First-principles data

Within r2SCAN+D4, cubic Se in Pm-3m (R-3m starting geometry) is found to have a bulk modulus K of 80 GPa. Experimentally, Se (P3121) has a bulk modulus of 8.3 GPa (298 K).

Within DFT (PBE), trigonal IrCoNiSi6 in P3m1 (under an applied pressure of 4.5 GPa) is found to have a density of states within about 0.2 eV of the Fermi energy of 0.237 states/eV per atom.

wurtzite MgO (+2.25% shear deformation between [1-100] and [11-20]) was studied in DFT (PBEsol), where its E_strain equals 0.900 meV/atom and its σ_shear equals 1.015 GPa.

monoclinic CuCrO2 in C2/m (at the lattice parameters of PdCrO2) was studied in DFT (PBE), where its calculated band gap equals 1.15 eV. When unstrained CuCrO2 (R-3m) is measured, the band gap is 3.2 eV.